DFT results

Crystal, Case, Theory, Remark, net Rh growth per cycle at 200 °C [atoms/nm²]
thermal ALD of Rh on the Rh(111) surface from cyclopentadienylrhodium dicarbonyl and O2, "doses: 10 Pa for 2 s then 100 Pa for 10 s, with 5 s purges", a mean-field microkinetic model on r2SCAN+rVV10//rev-vdW-DF2 (worse than guessing on published processes), "this model missed its lab check; the model has no sink for the precursor's carbon, so any that stays limits growth; the slab's lower magnetic state isn't used; self-limited growth, with solid C favoured", 4.7